Calculated properties

gaseous CFClBrI (name: bromochlorofluoroiodomethane) was studied in binary-encounter-Bethe (BEB) theory on G0W0 levels//ωB97X-D3(BJ) (remark: not checked against measurements), where its total electron ionization cross section at 100 eV equals 14.5 Å², its total electron ionization cross section at 200 eV equals 11.2 Å², its total electron ionization cross section at 500 eV equals 6.49 Å² and its total electron ionization cross section at 1000 eV equals 3.91 Å². gaseous MgCl(OH) (name: chloro(hydroxo)magnesium) was studied in binary-encounter-Bethe (BEB) theory on G0W0 levels//ωB97X-D3(BJ) (remark: not checked against measurements), where its total electron ionization cross section at 100 eV equals 7.88 Å², its total electron ionization cross section at 200 eV equals 6.14 Å², its total electron ionization cross section at 500 eV equals 3.56 Å² and its total electron ionization cross section at 1000 eV equals 2.15 Å². gaseous Ti(O)H2 (name: dihydridooxotitanium) was studied in binary-encounter-Bethe (BEB) theory on G0W0 levels//ωB97X-D3(BJ) (remark: not checked against measurements), where its total electron ionization cross section at 100 eV equals 6.36 Å², its total electron ionization cross section at 200 eV equals 5.21 Å², its total electron ionization cross section at 500 eV equals 3.17 Å² and its total electron ionization cross section at 1000 eV equals 1.95 Å². Within binary-encounter-Bethe (BEB) theory on G0W0 levels//ωB97X-D3(BJ), gaseous BH2Et (name: ethylborane) (remark: not checked against measurements) is found to have a total electron ionization cross section at 100 eV of 8.48 Å², a total electron ionization cross section at 200 eV of 6.59 Å², a total electron ionization cross section at 500 eV of 3.80 Å² and a total electron ionization cross section at 1000 eV of 2.29 Å². gaseous GeMe2F2 (name: difluorodimethylgermane) was studied in binary-encounter-Bethe (BEB) theory on G0W0 levels//ωB97X-D3(BJ) (remark: not checked against measurements), where its total electron ionization cross section at 100 eV equals 10.9 Å², its total electron ionization cross section at 200 eV equals 9.17 Å², its total electron ionization cross section at 500 eV equals 5.63 Å² and its total electron ionization cross section at 1000 eV equals 3.47 Å². gaseous SiMe4 (name: tetramethylsilane) was studied in binary-encounter-Bethe (BEB) theory on G0W0 levels//ωB97X-D3(BJ) (remark: not checked against measurements), where its total electron ionization cross section at 100 eV equals 15.8 Å², its total electron ionization cross section at 200 eV equals 12.2 Å², its total electron ionization cross section at 500 eV equals 6.96 Å² and its total electron ionization cross section at 1000 eV equals 4.18 Å². Within binary-encounter-Bethe (BEB) theory on G0W0 levels//ωB97X-D3(BJ), gaseous CCl4 (name: carbon tetrachloride) (remark: not checked against measurements) is found to have a total electron ionization cross section at 100 eV of 14.5 Å², a total electron ionization cross section at 200 eV of 11.2 Å², a total electron ionization cross section at 500 eV of 6.43 Å² and a total electron ionization cross section at 1000 eV of 3.85 Å². Within binary-encounter-Bethe (BEB) theory on G0W0 levels//ωB97X-D3(BJ), gaseous AlMe2(NCO) (name: (isocyanato)dimethylaluminium) (remark: not checked against measurements) is found to have a total electron ionization cross section at 100 eV of 13.5 Å², a total electron ionization cross section at 200 eV of 10.8 Å², a total electron ionization cross section at 500 eV of 6.38 Å² and a total electron ionization cross section at 1000 eV of 3.87 Å². gaseous AlCl3(AsH3) (name: (arsine)trichloroaluminium) was studied in binary-encounter-Bethe (BEB) theory on G0W0 levels//ωB97X-D3(BJ) (remark: not checked against measurements), where its total electron ionization cross section at 100 eV equals 17.0 Å², its total electron ionization cross section at 200 eV equals 12.8 Å², its total electron ionization cross section at 500 eV equals 7.16 Å² and its total electron ionization cross section at 1000 eV equals 4.26 Å². Within binary-encounter-Bethe (BEB) theory on G0W0 levels//ωB97X-D3(BJ), gaseous WH2F4 (name: tetrafluorodihydridotungsten) (remark: not checked against measurements) is found to have a total electron ionization cross section at 100 eV of 9.72 Å², a total electron ionization cross section at 200 eV of 8.78 Å², a total electron ionization cross section at 500 eV of 5.73 Å² and a total electron ionization cross section at 1000 eV of 3.64 Å². gaseous MoCl5(NCO) (name: pentachloro(isocyanato)molybdenum) was studied in binary-encounter-Bethe (BEB) theory on G0W0 levels//ωB97X-D3(BJ) (remark: not checked against measurements), where its total electron ionization cross section at 100 eV equals 25.8 Å², its total electron ionization cross section at 200 eV equals 20.3 Å², its total electron ionization cross section at 500 eV equals 11.9 Å² and its total electron ionization cross section at 1000 eV equals 7.17 Å². gaseous GeH3(vinyl) (name: vinylgermane) was studied in binary-encounter-Bethe (BEB) theory on G0W0 levels//ωB97X-D3(BJ) (remark: not checked against measurements), where its total electron ionization cross section at 100 eV equals 9.40 Å², its total electron ionization cross section at 200 eV equals 7.13 Å², its total electron ionization cross section at 500 eV equals 4.04 Å² and its total electron ionization cross section at 1000 eV equals 2.41 Å².